| compound | space group | method | volume by the RPA [Å³ per atom] |
|---|---|---|---|
| RaAl$_2$Te$_4$ | Cccm | the RPA on the volume (on PBEsol's orbitals) | 36.58 |
| La2CdGeO6 | R-3 | the RPA on the volume (on PBEsol's orbitals) | 12.96 |
| Cs$_4$HgBi$_2$ | P-3m1 | the RPA on the volume (on PBEsol's orbitals) | 48.45 |
| Na$_2$ZnSiSe$_4$ | I-4 | the RPA on the volume (on PBEsol's orbitals) | 25.30 |